Calculated properties

Crystal & Symmetry & Case & Method & Result \\
\hline
CaGe(BO3)2 & R-3, No. 148 & La on the Ca site (LaCa) & HSE & (−/+) defect level above the top of the valence band 5.21 eV; (−/+) defect level below the bottom of the conduction band 1.49 eV \\
CdGa4As4S & R3m, No. 160 & As on the S site (AsS) & DD-RSH-CAM & acceptor ionization energy (−/0) 0.04 eV; (−/0) defect level below the bottom of the conduction band 1.39 eV \\